Computed values

formula, symmetry, theory, remark, K/G, longitudinal sound velocity [km/s], shear wave velocity [km/s], average elastic wave velocity vm [km/s], Debye temperature [K], minimum phonon thermal conductivity [W m-1 K-1]
ZrTi2Ga2, "P4/mbm, tetragonal", r²SCAN, "metallic, and in good metals electrons carry most of the heat", 1.59, 5.79, 3.39, 3.75, 431, 1.0